Simulation summary

When Ca3Pd3Al intermetallic (Cmcm) is calculated with r2SCAN meta-GGA, the 400–700 nm absorption cross section per volume of a sphere in water in the small-particle limit is 37 μm²/μm³ and the 700–1350 nm absorption cross section per volume of a sphere in water in the small-particle limit is 4.8 μm²/μm³. We ran r2SCAN meta-GGA on SrCo2P2N (I4/mmm) and found that its 400–700 nm absorption cross section per volume of a sphere in water in the small-particle limit is 14 μm²/μm³ and its 700–1350 nm absorption cross section per volume of a sphere in water in the small-particle limit is 12 μm²/μm³. We ran r2SCAN meta-GGA on Sn2CuSeS3 (R-3m) and found that its 400–700 nm absorption cross section per volume of a sphere in water in the small-particle limit is 8.7 μm²/μm³ and its 700–1350 nm absorption cross section per volume of a sphere in water in the small-particle limit is 5.1 μm²/μm³. We ran r2SCAN meta-GGA on NiRh3Al4 intermetallic (P4/mmm) and found that its 400–700 nm absorption cross section per volume of a sphere in water in the small-particle limit is 20 μm²/μm³ and its 700–1350 nm absorption cross section per volume of a sphere in water in the small-particle limit is 6.9 μm²/μm³.